Simulation summary

r2SCAN+rVV10 with independent particles and HSE06's gap, where absorption reaches 1 per μm predicts that orthorhombic As2GeS in Pmn21, no. 31 (remark: 0.44 eV above the gap) has a photon energy at which absorption reaches 1 per μm of 1.40 eV.
r2SCAN with independent particles and HSE06's gap, where absorption reaches 1 per μm gives triclinic Hg2NbO6Ta in P1, no. 1 (remark: by direct transitions alone, 0.41 eV above the indirect gap) a photon energy at which absorption reaches 1 per μm of 4.17 eV.
r2SCAN with independent particles and HSE06's gap, where absorption reaches 1 per μm gives trigonal GaGeIn2S3 in P-3m1, no. 164 (remark: 0.57 eV above the gap) a photon energy at which absorption reaches 1 per μm of 1.36 eV.
r2SCAN+U with independent particles and r2SCAN+U's gap, where absorption reaches 1 per μm gives monoclinic Ca2La2NbO12TaV2 in Pc, no. 7 (gap: own, wavelength: 589, thickness: 30) (remark: by direct transitions alone, 0.21 eV above the indirect gap) a photon energy at which absorption reaches 1 per μm of 1.35 eV.